First-principles data

formula	space group	theory	result
Sc3Nb	I4/mmm	r²SCAN	reflectance at 450 nm 55 %; reflectance at 550 nm 53 %; reflectance at 633 nm 59 %; reflectance at 650 nm 60 %
Hf-Au-Zn compound HfAuZn<sub>2</sub>	Cmcm	r²SCAN	mean atomic volume 16.8 Å^3/atom
SrCa3Cu2	C2/m	r²SCAN	Cu 3d orbital occupancy per atom 9.9; DOS-weighted average of E − E<sub>F</sub> over occupied Cu 3d states -3.06 eV
Sc-Rh-Cu compound Sc<sub>5</sub>Rh<sub>4</sub>Cu	P4/mmm	r²SCAN	reflectance at 450 nm 31 %; reflectance at 550 nm 44 %; reflectance at 633 nm 59 %; reflectance at 650 nm 63 %